DFT results

## Ge-H oxidation of the Ge model cluster Ge(GeH₃)₃-H by ClO⁻(aq), 3 further explicit waters, etchant at 1 mol/L, one-step oxidation
r2SCAN-D4/SMD//B3LYP-D4 results
remark: this method missed its lab check
Gibbs energy change ΔG for forming the prereaction complex from the separated reactants at 25 °C: 29.4 kJ/mol
Gibbs energy of the transition state relative to the separated reactants (Ge-O forms, H-O forms, Ge-H breaks and O-Cl breaks, 25 °C): 58.5 kJ/mol
Gibbs free energy change from the separated reactants to the product complex at 25 °C: -310.0 kJ/mol